Computed values

non-crystalline In-Zn oxide of metal composition In:Zn = 1:3, Zn atom (bonded to 4 O; 3.67 Å from the defect) at an O vacancy holding one H (charge +1; as H on metal; the missing O was bonded to 1 In and 3 Zn; nearest metals Zn at 1.7 Å, In at 2.1 Å, Zn at 2.2 Å, Zn at 2.5 Å and Zn at 3.1 Å)
functional: HSE06 on r2SCAN geometries
remark: such values missed their lab check; a learned potential made the glass
C_Q (e²qQ/h) of ⁶⁷Zn: 24.2 MHz

non-crystalline In-Zn oxide of metal composition In:Zn = 1:1, Zn atom (bonded to 5 O at 1.97 to 2.37 Å), defect-free, quenched sample 4
functional: r2SCAN with semicore states
remark: such values missed their lab check; a learned potential made the glass
C_Q (e²qQ/h) of ⁶⁷Zn: 14.2 MHz

amorphous InGaZnO_x (In/Ga/Zn molar ratio 1/3/2), Zn atom (bonded to 5 O; to 4 O without the defect; 3.66 Å from the defect) at interstitial H (charge -1; as H on metal; nearest metals Zn at 1.6 Å, In at 2.1 Å, Ga at 2.4 Å, Ga at 3.1 Å and Ga at 3.2 Å)
functional: HSE06 on r2SCAN geometries
remark: such values missed their lab check; a learned potential made the glass; usually not the lowest form at this charge; includes a lasting rearrangement of the glass
C_Q (e²qQ/h) of ⁶⁷Zn: 20.0 MHz

amorphous Ga-Zn oxide (Ga:Zn = 1:2), Zn atom (bonded to 4 O; 3.39 Å from the defect) at an O vacancy holding one H (charge +1; as H on metal; the missing O was bonded to 2 Ga and 1 Zn; nearest metals Ga at 1.7 Å, Zn at 2.9 Å, Ga at 3.0 Å, Zn at 3.4 Å and Zn at 3.4 Å)
functional: LAK on r2SCAN geometries
remark: such values missed their lab check; a learned potential made the glass
C_Q (e²qQ/h) of ⁶⁷Zn: -40.2 MHz